PBEsol predicts that Ta3SnS6 in P63/mcm (-0.8% biaxial strain in the (11-20) plane) (remark: doubtful) has a DOS within ~0.4 eV of E$_{F}$ of 0.257 states/eV per atom.